{"compound": "tetragonal Mg3ZnTe4", "space_group": "I-42m", "system": "(1 1 0) slab", "method": "band alignment in G0W0 (on r²SCAN's bands)", "EA (G0W0, most stable surface) [eV]": 3.30}
{"compound": "monoclinic Ni7Pt5", "space_group": "P2", "method": "r²SCAN", "largest atomic magnetic moment [Bohr magnetons]": 0.99, "magnetization [T]": 0.56, "magnitude of the spin polarisation P at the Fermi energy [%]": 63, "magnetic energy difference ΔE = E_other − EFM (lowest-energy other order) [meV per magnetic atom]": 40}
{"compound": "In2Si2O7", "space_group": "C2/m", "system": "interstitial Zn", "method": "the study of a defect (r²SCAN, against HSE06's band edges, with one trapped carrier's self-interaction removed)", "formation energy of the defect with the Fermi level at mid-gap, under growth conditions that favour it [eV]": 0.45, "formation energy of the interstitial with the Fermi level at midgap, referenced to the pure element [eV]": 0.23}
{"compound": "rhombohedral MgCdPo2", "space_group": "R3m", "system": "(11-20) slab", "method": "r²SCAN", "r2SCAN energy change on adsorption of CH4 without dissociation [eV]": -0.11}